Simulation summary

HSE06 + spin-orbit coupling run on In0.1875Al0.8125As0.4375P0.5625/In0.1875Al0.3125Ga0.5P interface grown on AlAs0.375P0.625(001) finished: E_c(In0.1875Al0.3125Ga0.5P) - E_c(In0.1875Al0.8125As0.4375P0.5625) = 0.189 eV, E_v(In0.1875Al0.8125As0.4375P0.5625) - E_v(In0.1875Al0.3125Ga0.5P) = 0.047 eV, calculated bandgap of In0.1875Al0.8125As0.4375P0.5625 = 1.945 eV, calculated bandgap of In0.1875Al0.3125Ga0.5P = 2.181 eV
HSE06 + spin-orbit coupling run on InP/In0.75Al0.25As on InAs0.625P0.375(110) finished: E_c(In0.75Al0.25As) - E_c(InP) = -0.032 eV, E_v(InP) - E_v(In0.75Al0.25As) = -0.246 eV, calculated bandgap of InP = 1.062 eV, calculated bandgap of In0.75Al0.25As = 0.783 eV
a dielectric-dependent hybrid + spin-orbit coupling run on BaSnO3/Ba0.5Ca0.5ZrO3 interface grown on Ba0.5Ca0.5ZrO3(001) (remark: this method failed a lab check: barrier for electrons) finished: E_c(Ba0.5Ca0.5ZrO3) - E_c(BaSnO3) = 2.507 eV
HSE06 + spin-orbit coupling run on In0.875Ga0.125As0.375Sb0.625/InAlSb (In fraction 0.3125) interface grown on In0.6875Al0.3125Sb(001) (remark: a layer has next to no gap) finished: E_c(In0.3125Al0.6875Sb) - E_c(In0.875Ga0.125As0.375Sb0.625) = 1.106 eV, E_v(In0.875Ga0.125As0.375Sb0.625) - E_v(In0.3125Al0.6875Sb) = 0.120 eV, calculated bandgap of In0.875Ga0.125As0.375Sb0.625 = -0.137 eV, calculated bandgap of In0.3125Al0.6875Sb = 1.089 eV